{"compound": "(101) surface of α-cristobalite SiO2 with 4.9 Q³ silanols/nm²", "system": "band of the antisymmetric deformation of CH3 bonded to N (8 modes per cell) at the reacting site after the step O-H* + HfCp(NMe2)3 → O-Hf(C5H5)(NMe2)2* + HNMe2, 1.6 nm² surface cell", "method": "r2SCAN+rVV10", "remark": "not checked against measurements; the product may have lower forms", "IR intensity per cell from the dynamic dipole normal to the surface [km/mol]": 19}
{"compound": "clean p(2×2)-reconstructed Si(100) surface with asymmetric dimers", "system": "band of the rock of CH3 bonded to C (mixed with the C-C stretch of CH3 bonded to C; rock of CH3 bonded to N; the 4th highest in wavenumber of 4 such; 2 modes per cell) at the reacting site after the step Hf(NEtMe)4 → Hf(NEtMe)3* + NEtMe*, 1.2 nm² surface cell", "method": "PBEsol", "remark": "not checked against measurements; the product may have lower forms; rough, from few k-points", "IR intensity per cell summed over both in-plane directions [km/mol]": 74}